Simulation summary

compound, system, theory, remark, result
the aqueous cleavage of the Ge-O bond of Ge(OH)3-OSiH3 (a cluster model of SiGe's oxide) by F⁻, "no further explicit waters, etchant at 1 mol/L, associative path", ωB97M-V/SMD//B3LYP-D4, this method missed its lab check; with so few waters the barrier may be far off, "Gibbs energy barrier at 25 °C (largest rise from the reactants or any minimum reached first) 72.5 kJ/mol; log10 of the Eyring rate per bond in s⁻¹ (25 °C, 1 mol/L of etchant) 0.1"
aqueous oxidation of the Si-H bond of SiH(NH2)2-H (a cluster model of hydrogen-rich nitride or polysilazane) by peracetic acid, "3 further explicit waters, etchant at 1 mol/L, multistep oxidation", PBE0-D3(BJ)/SMD//B3LYP-D4, "this method missed its lab check; probably overstates the barrier, as another protonated group would leave first", "Gibbs energy barrier at 25 °C (largest rise from the reactants or any minimum reached first) 41.8 kJ/mol; log10 of the Eyring rate per bond in s⁻¹ (25 °C, 1 mol/L of etchant) 5.5"
the aqueous cleavage of the Zr-O bond of Zr(OH)3-OZr(OH)3 (a cluster model of ZrO2) by F⁻, "no further explicit waters, etchant at 1 mol/L, an alternative to the lowest path found, a path on which the metal first binds the new group", ωB97M-V/C-PCM//B3LYP-D4, "this method missed its lab check; the metal has fewer neighbors than in many solids, so may react far more easily than its film; the metal may hold too few waters; with so few waters the barrier may be far off; ωB97M-V's barriers on metals are below measured ones; forms with a further bridge, which can be much lower, were left out", Gibbs energy barrier at 25 °C (largest rise from the reactants or any minimum reached first) 122.8 kJ/mol
Si–H bond cleavage in SiH2(OH)-H by H2O in aqueous solution, "3 further explicit waters, in pure water, associative path", r²SCAN-D4/SMD//B3LYP-D4, this method missed its lab check, "Gibbs energy barrier at 25 °C (largest rise from the reactants or any minimum reached first) 81.3 kJ/mol; log10 of the Eyring rate per bond in s⁻¹ (25 °C, in pure water) -1.4"
aqueous peracetic acid oxidizing the Si-Si bond of the SiGe model cluster SiF3-Si(SiH3)(GeH3)2, "3 further explicit waters, etchant at 1 mol/L, multistep oxidation", ωB97M-V/SMD//B3LYP-D4, this method missed its lab check, "Gibbs energy barrier at 25 °C (largest rise from the reactants or any minimum reached first) 41.5 kJ/mol; log10 of the Eyring rate per bond in s⁻¹ (25 °C, 1 mol/L of etchant) 5.5; log10 of the second-order Eyring rate constant per bond in L mol⁻¹ s⁻¹ (25 °C, dilute limit) 5.5"
water-induced Si–O bond scission in aqueous Si(OSiH3)(OH)2-OSiH3 (a molecular model of SiO2), "2 further explicit waters, in pure water, an alternative to the lowest path found, associative path", ωB97M-V/C-PCM//B3LYP-D4, this method missed its lab check, Gibbs energy barrier at 25 °C (largest rise from the reactants or any minimum reached first) 102.2 kJ/mol
water-induced Si–O bond scission in aqueous Si(OH)F2-OSiH3 (a molecular model of SiO2), "no further explicit waters, etchant at 1 mol/L, associative path", ωB97M-V/C-PCM//B3LYP-D4, this method missed its lab check, "Gibbs energy barrier at 25 °C (largest rise from the reactants or any minimum reached first) 121.3 kJ/mol; log10 of the Eyring rate per bond in s⁻¹ (25 °C, in pure water) -8.5"
"aqueous oxidation of the Si-Ge bond of Si(OH)2-Ge on an edge of a ten-atom cage cut from silicon and capped with H, as on a (100) face, with Si elsewhere (a cluster model of SiGe) by H2O2", "3 further explicit waters, etchant at 1 mol/L, multistep oxidation", ωB97M-V/C-PCM//B3LYP-D4, this method missed its lab check; ωB97M-V's barriers for Ge and SiGe are far above those from measured etch rates, "Gibbs energy barrier at 25 °C (largest rise from the reactants or any minimum reached first) 83.4 kJ/mol; log10 of the Eyring rate per bond in s⁻¹ (25 °C, 1 mol/L of etchant) -1.8"
aqueous-phase reaction of H2O with GeH2(GeH3)-GeH3 (Ge cluster model) that breaks the Ge-Ge bond, "2 further explicit waters, in pure water, direct path with no adduct", LC-ωPBE-D3(BJ)/SMD//B3LYP-D4, this method missed its lab check; ωB97M-V's barriers for Ge and SiGe are far above those from measured etch rates, "Gibbs energy barrier at 25 °C (largest rise from the reactants or any minimum reached first) 191.8 kJ/mol; log10 of the Eyring rate per bond in s⁻¹ (25 °C, in pure water) -20.8"
Si–O bond cleavage in Si(OH)3-OH by F⁻ in aqueous solution, "6 further explicit waters, etchant at 1 mol/L, associative path", ωB97M-V/SMD//B3LYP-D4, this method missed its lab check, "Gibbs energy barrier at 25 °C (largest rise from the reactants or any minimum reached first) 65.5 kJ/mol; log10 of the Eyring rate per bond in s⁻¹ (25 °C, 1 mol/L of etchant) 1.3; log10 of the second-order Eyring rate constant per bond in L mol⁻¹ s⁻¹ (25 °C, dilute limit) 1.3"
Ge–Ge bond rupture on HF2⁻ attack in aqueous medium (germanium represented by the cluster Ge(OH)2F–GeH3), "3 further explicit waters, etchant at 1 mol/L, associative path", ωB97M-V/C-PCM//B3LYP-D4, "this method missed its lab check; B3LYP-D4 and ωB97M-V disagree, so the saddle may be misplaced; ωB97M-V's barriers for Ge and SiGe are far above those from measured etch rates", "Gibbs energy barrier at 25 °C (largest rise from the reactants or any minimum reached first) 121.9 kJ/mol; log10 of the Eyring rate per bond in s⁻¹ (25 °C, 1 mol/L of etchant) -8.6"
aqueous-phase Si-H oxidation of Si(OH)3-H by H2O2 with HCl, "3 further explicit waters, etchant at 1 mol/L, its parts already together, multistep oxidation", DLPNO-CCSD(T)/CBS//B3LYP-D4 plus ωB97M-V/SMD solvation, this method missed its lab check, "Gibbs energy barrier at 25 °C (largest rise from the reactants or any minimum reached first) 107.3 kJ/mol; log10 of the Eyring rate per bond in s⁻¹ (25 °C, 1 mol/L of preassociated etchant) -6.0"
the aqueous cleavage of the Si-Si bond of Si(SiH3)F2-SiH3 (a cluster model of silicon) by HF2⁻, "no further explicit waters, etchant at 1 mol/L, associative path", LC-ωPBE-D3(BJ)/SMD//B3LYP-D4, this method missed its lab check; with so few waters the barrier may be far off, "Gibbs energy barrier at 25 °C (largest rise from the reactants or any minimum reached first) 73.7 kJ/mol; log10 of the Eyring rate per bond in s⁻¹ (25 °C, 1 mol/L of etchant) -0.1"
splitting of the silicon–hydrogen bond of Si(OSiH3)2(SiH3)–H (a cluster mimicking the native oxide film on silicon) by NH2O⁻ in water, "3 further explicit waters, etchant at 1 mol/L, an alternative to the lowest path found, associative path", PBE0-D3(BJ)/SMD//B3LYP-D4, "this method missed its lab check; rough, as a constrained structure stands in for a saddle", Gibbs energy barrier at 25 °C (largest rise from the reactants or any minimum reached first) 54.6 kJ/mol
the aqueous cleavage of the Ge-Si bond of GeH2(SiH3)-SiH3 (a cluster model of SiGe) by water, "6 further explicit waters, in pure water, an alternative to the lowest path found, direct path with no adduct", ωB97M-V/C-PCM//B3LYP-D4, "this method missed its lab check; rough, as a constrained structure stands in for a saddle; ωB97M-V's barriers for Ge and SiGe are far above those from measured etch rates", Gibbs energy barrier at 25 °C (largest rise from the reactants or any minimum reached first) 206.2 kJ/mol
aqueous oxidation of the Si-Si bond of SiH2(NH2)-SiH3 (a cluster model of silicon-rich nitride) by peracetic acid, "3 further explicit waters, etchant at 1 mol/L, multistep oxidation", ωB97M-V/SMD//B3LYP-D4, "this method missed its lab check; probably overstates the barrier, as another protonated group would leave first", "Gibbs energy barrier at 25 °C (largest rise from the reactants or any minimum reached first) 45.0 kJ/mol; log10 of the Eyring rate per bond in s⁻¹ (25 °C, 1 mol/L of etchant) 4.9; log10 of the second-order Eyring rate constant per bond in L mol⁻¹ s⁻¹ (25 °C, dilute limit) 8.3"
"aqueous cleavage of the Ge-Ge bond of Ge(OH)2-Ge on an edge of a ten-atom cage cut from germanium and capped with H, as on a (100) face (a cluster model of germanium) by water", "3 further explicit waters, in pure water, an alternative to the lowest path found, direct path with no adduct", LC-ωPBE-D3(BJ)/SMD//B3LYP-D4, this method missed its lab check; ωB97M-V's barriers for Ge and SiGe are far above those from measured etch rates, Gibbs energy barrier at 25 °C (largest rise from the reactants or any minimum reached first) 151.3 kJ/mol
the aqueous cleavage of the Ge-Ge bond of GeH2(GeH3)-GeH3 (a cluster model of germanium) by HF, "6 further explicit waters, etchant at 1 mol/L, direct path with no adduct", LC-ωPBE-D3(BJ)/SMD//B3LYP-D4, this method missed its lab check; ωB97M-V's barriers for Ge and SiGe are far above those from measured etch rates, "Gibbs energy barrier at 25 °C (largest rise from the reactants or any minimum reached first) 168.4 kJ/mol; log10 of the Eyring rate per bond in s⁻¹ (25 °C, 1 mol/L of etchant) -16.7"
breaking of the B–O bond in the [BF3-OSiH3]⁻ cluster model of borosilicate glass by aqueous OH⁻, "3 further explicit waters, etchant at 1 mol/L, direct path with no adduct", ωB97M-V/C-PCM//B3LYP-D4, this method missed its lab check; continuum solvation is poor at so high a charge, "Gibbs energy barrier at 25 °C (largest rise from the reactants or any minimum reached first) 201.7 kJ/mol; log10 of the Eyring rate per bond in s⁻¹ (25 °C, 1 mol/L of etchant) -22.5"
"aqueous H2O2/NH3 oxidation of the Si-H bond, with SiH2(SiH3)-H as a cluster model of silicon", "3 further explicit waters, etchant at 1 mol/L, its parts already together, multistep oxidation", PBE0-D3(BJ)/SMD//B3LYP-D4, this method missed its lab check, "Gibbs energy barrier at 25 °C (largest rise from the reactants or any minimum reached first) 96.3 kJ/mol; log10 of the Eyring rate per bond in s⁻¹ (25 °C, 1 mol/L of preassociated etchant) -4.1"
HF-mediated In–P bond scission in the InP model cluster In(OH)2(H2O)-PH2 in water, "2 further explicit waters, etchant at 1 mol/L, a path on which the metal first binds the new group", ωB97M-V/SMD//B3LYP-D4, "this method missed its lab check; the metal has fewer neighbors than in many solids, so may react far more easily than its film; the metal may hold too few waters; ωB97M-V's barriers on metals are below measured ones", "Gibbs energy barrier at 25 °C (largest rise from the reactants or any minimum reached first, even off the path) 95.8 kJ/mol; log10 of the Eyring rate per bond in s⁻¹ (25 °C, 1 mol/L of etchant) -4.0"
the aqueous cleavage of the Ge-O bond of Ge(OH)3-OGe(OH)3 (a cluster model of GeO2) by F⁻, "4 further explicit waters, etchant at 1 mol/L, an alternative to the lowest path found, associative path", ωB97M-V/SMD//B3LYP-D4, this method missed its lab check, Gibbs energy barrier at 25 °C (largest rise from the reactants or any minimum reached first) 65.5 kJ/mol
aqueous cleavage of the Si-B bond of SiH2(OH)-BH3⁻ (a cluster model of boron-doped silicon) by HF2⁻ with NH4⁺, "3 further explicit waters, etchant at 1 mol/L, its parts already together, direct path with no adduct", r²SCAN-D4/SMD//B3LYP-D4, this method missed its lab check, "Gibbs energy barrier at 25 °C (largest rise from the reactants or any minimum reached first) 74.5 kJ/mol; log10 of the Eyring rate per bond in s⁻¹ (25 °C, 1 mol/L of preassociated etchant) -0.3"
aqueous-phase scission of the silicon–nitrogen bond in SiF3-NHBH2 (a molecular model for SiBN) by the HF2⁻ ion, "3 further explicit waters, etchant at 1 mol/L, associative path", LC-ωPBE-D3(BJ)/SMD//B3LYP-D4, this method missed its lab check; ωB97M-V's Si-N barriers are far below those from measured etch rates, "Gibbs energy barrier at 25 °C (largest rise from the reactants or any minimum reached first) 46.6 kJ/mol; log10 of the Eyring rate per bond in s⁻¹ (25 °C, 1 mol/L of etchant) 4.6"
scission of the Si-N bond of Si(NH2)(OH)2-N(SiH3)2 (a Si3N4 model cluster) by H2PO4⁻ in aqueous solution, "3 further explicit waters, etchant at 1 mol/L, associative path", LC-ωPBE-D3(BJ)/SMD//B3LYP-D4, "this method missed its lab check; probably overstates the barrier, as another protonated group would leave first; ωB97M-V's Si-N barriers are far below those from measured etch rates", "Gibbs energy barrier at 25 °C (largest rise from the reactants or any minimum reached first) 41.7 kJ/mol; log10 of the Eyring rate per bond in s⁻¹ (25 °C, 1 mol/L of etchant) 5.5"
aqueous-phase water attack that cleaves the Si-O bond of a low-k carbon-doped oxide model (the Si(CH3)2(OH)-OH cluster), "3 further explicit waters, in pure water, associative path", ωB97M-V/SMD//B3LYP-D4, this method missed its lab check, "Gibbs energy barrier at 25 °C (largest rise from the reactants or any minimum reached first) 136.8 kJ/mol; log10 of the Eyring rate per bond in s⁻¹ (25 °C, in pure water) -11.2"
the aqueous cleavage of the Si-N bond of Si(NH2)3-NH2 (a cluster model of silicon nitride) by acid hydrolysis with H3O⁺, "no further explicit waters, etchant at 1 mol/L, an alternative to the lowest path found, associative path", LC-ωPBE-D3(BJ)/SMD//B3LYP-D4, this method missed its lab check; with so few waters the barrier may be far off; ωB97M-V's Si-N barriers are far below those from measured etch rates, Gibbs energy barrier at 25 °C (largest rise from the reactants or any minimum reached first) 60.3 kJ/mol
"aqueous Si(SiH3)3–Cl + H2O reaction (Si–Cl cleavage, cluster model of Si following a halogen etch)", "6 further explicit waters, in pure water, direct path with no adduct", ωB97M-V/C-PCM//B3LYP-D4, this method missed its lab check, "Gibbs energy barrier at 25 °C (largest rise from the reactants or any minimum reached first) 41.3 kJ/mol; log10 of the Eyring rate per bond in s⁻¹ (25 °C, in pure water) 5.6"
the aqueous cleavage of the Si-O bond of Si(C6H5)(OH)2-OSiH3 (a cluster model of a low-k film or a silane's monolayer) by water, "3 further explicit waters, in pure water, an alternative to the lowest path found, associative path", r²SCAN-D4/SMD//B3LYP-D4, this method missed its lab check, Gibbs energy barrier at 25 °C (largest rise from the reactants or any minimum reached first) 76.3 kJ/mol
the aqueous cleavage of the Si-O bond of Si(OSiH3)2(OCH3)-OSiH3 (a cluster model of SiO2) by H3PO4, "3 further explicit waters, etchant at 1 mol/L, a second alternative to the lowest path found, associative path", r²SCAN-D4/SMD//B3LYP-D4, this method missed its lab check, Gibbs energy barrier at 25 °C (largest rise from the reactants or any minimum reached first) 65.6 kJ/mol
aqueous cleavage of the Si-C bond of Si(OH)2-CH2 in the ring Si(OH)2CH2(SiH2CH2) (a cluster model of SiC or SiCO) by water, "3 further explicit waters, in pure water, direct path with no adduct", DLPNO-CCSD(T)/CBS//B3LYP-D4 plus ωB97M-V/SMD solvation, this method missed its lab check, "Gibbs energy barrier at 25 °C (largest rise from the reactants or any minimum reached first) 130.9 kJ/mol; log10 of the Eyring rate per bond in s⁻¹ (25 °C, in pure water) -10.1"
the aqueous cleavage of the Si-N bond of Si(CH3)3-NHSiH3 (a cluster model of SiCN) by H2F3⁻, "3 further explicit waters, etchant at 1 mol/L, direct path with no adduct", ωB97M-V/C-PCM//B3LYP-D4, this method missed its lab check; ωB97M-V's Si-N barriers are far below those from measured etch rates, "Gibbs energy barrier at 25 °C (largest rise from the reactants or any minimum reached first) 75.1 kJ/mol; log10 of the Eyring rate per bond in s⁻¹ (25 °C, 1 mol/L of etchant) -0.4"